First-principles data

| Crystal | Symmetry | System | Functional | Remark | Result |
|---|---|---|---|---|---|
| low-density amorphous InGaZnO4 (5.24 g/cm³) | - | nearest metal to an H on metal at an O vacancy holding one H (charge -1; with two electrons trapped on metals) | LAK ΔSCF on r2SCAN geometries | not checked against measurements; a learned potential made the glass; without the cell's charged background, about 0.2 eV higher per unit of positive charge; some sites may ionize in a larger cell; some sites include a lasting rearrangement of the glass; most sites are probably less stable than at charge +1 | average Ga 2p binding energy shift for 15 sites occupied by Ga, with respect to the Ga average in the defect-free film -0.02 eV; minimum Ga 2p core-level shift (CLS) across 15 Ga sites, referenced to the mean Ga binding energy in the defect-free film -0.51 eV; ΔBE(Ga 2p) relative to the Ga mean in the defect-free film (max of 15 Ga sites) 0.52 eV; chemical shift of the Ga 2p binding energy with respect to its average in the defect-free film, averaged over the 12 Ga atoms bound to 3 O and 1 H 0.02 eV; chemical shift of the Ga 2p binding energy with respect to its average in the defect-free film, averaged over the 3 Ga atoms bound to 4 O and 1 H -0.17 eV |
| amorphous Ga2O3 | - | Ga atom (with a share of the trapped electrons; neighbours O at 1.85, 1.90 and 1.90 Å; nearest metal Ga at 2.58 Å; 1.67 Å from the defect) at an O vacancy (charge 0; the missing O was bonded to 3 Ga; nearest metals Ga at 1.5 Å, Ga at 1.7 Å, Ga at 2.2 Å, Ga at 3.3 Å and Ga at 3.5 Å) | r2SCAN ΔSCF | not checked against measurements; a learned potential made the glass | XPS chemical shift ΔEb of the Ga 2p level relative to its mean in the defect-free film -0.20 eV |
| amorphous In-Ga-Zn-O (In:Ga:Zn = 1:1:4) | - | Ga atom (neighbours O at 1.83, 1.85, 1.86 and 1.87 Å; nearest metal Ga at 2.99 Å), undefected host, quenched structure no. 3 | HSE06 ΔSCF on r2SCAN geometries | not checked against measurements; a learned potential made the glass | XPS chemical shift ΔEb of the Ga 2p level relative to its mean in the defect-free film -0.04 eV |
| amorphous In-Ga-Zn-O (In:Ga:Zn = 2:1:1) | - | Ga atom (neighbours O at 1.81, 1.90 and 1.96 Å; H at 1.62 Å; nearest metal In at 2.99 Å; 1.62 Å from the defect) at an O vacancy holding one H (charge +1; as H on metal; the missing O was bonded to 1 In and 2 Ga; nearest metals Ga at 1.8 Å, In at 2.0 Å, Ga at 2.7 Å, Zn at 3.2 Å and In at 3.3 Å) | r2SCAN ΔSCF | not checked against measurements; a learned potential made the glass; without the cell's charged background, about 0.2 eV higher per unit of positive charge | XPS chemical shift ΔEb of the Ga 2p level relative to its mean in the defect-free film 0.31 eV |
| amorphous indium-gallium oxide (1:1 In:Ga) | - | Ga atom (neighbours O at 1.83, 1.85 and 1.89 Å; H at 1.64 Å; nearest metal In at 3.16 Å; 1.64 Å from the defect) at an O vacancy holding two H (charge 0; as two H on metals; the missing O was bonded to 1 In and 2 Ga; nearest metals Ga at 1.9 Å, Ga at 2.0 Å, In at 2.2 Å, In at 3.5 Å and Ga at 3.7 Å) | LAK ΔSCF on r2SCAN geometries | not checked against measurements; a learned potential made the glass | XPS chemical shift ΔEb of the Ga 2p level relative to its mean in the defect-free film 0.12 eV |
| amorphous In-Ga-Zn-O (In:Ga:Zn = 1:3:6) | - | Ga atom (neighbours O at 1.78, 1.90, 1.93 and 1.97 Å; nearest metal Ga at 2.84 Å; 2.37 Å from the defect) at an O vacancy (charge +2; the missing O was bonded to 1 Ga and 2 Zn; nearest metals Zn at 1.9 Å, Ga at 2.4 Å, Zn at 2.5 Å, Ga at 2.8 Å and Zn at 3.6 Å) | r2SCAN ΔSCF | not checked against measurements; a learned potential made the glass; without the cell's charged background, about 0.2 eV higher per unit of positive charge | XPS chemical shift ΔEb of the Ga 2p level relative to its mean in the defect-free film 0.57 eV |
| amorphous In-Ga oxide (In:Ga = 1:2) | - | Ga atom (neighbours O at 1.87, 1.88 and 1.92 Å; H at 1.54 Å; nearest metal In at 2.93 Å; 1.54 Å from the defect) at an O vacancy holding two H (charge 0; as two H on metals; the missing O was bonded to 1 In and 2 Ga; nearest metals Ga at 1.9 Å, In at 2.4 Å, In at 3.1 Å, Ga at 3.3 Å and Ga at 3.4 Å) | LAK ΔSCF on r2SCAN geometries | not checked against measurements; a learned potential made the glass; includes a lasting rearrangement of the glass | XPS chemical shift ΔEb of the Ga 2p level relative to its mean in the defect-free film -0.34 eV |
| wurtzite GaN | P63mc | F on N's site, charge +2, atom: Ga with 3 N at 1.88 to 1.89 Å and 1 F at 2.20 Å, 2.2 Å from the defect | PBEsol ΔSCF on r2SCAN geometries | such values missed their lab check, which had only other elements | change in gallium 2p binding energy from its perfect-crystal value 1.52 eV |